## amorphous InGaZnO4 (cooled at 270 K/ps), In atom (with a share of the trapped electrons; neighbours O at 2.11, 2.14, 2.16 and 2.19 Å; nearest metal In at 2.85 Å; 4.11 Å from the defect) at interstitial H (charge -1; as a hydroxyl; nearest metals Ga at 2.2 Å, In at 2.6 Å, In at 2.6 Å, Zn at 2.9 Å and In at 3.4 Å)
LAK ΔSCF on r2SCAN geometries results
remark: not checked against measurements; a learned potential made the glass; it may ionize in a larger cell; metals trap two of the electrons, and in HSE06 such forms are almost never as stable as charge +1; without the cell's charged background, about 0.2 eV higher per unit of positive charge
In 3d chemical shift in binding energy, referenced to the average of all In sites in the defect-free film: -0.33 eV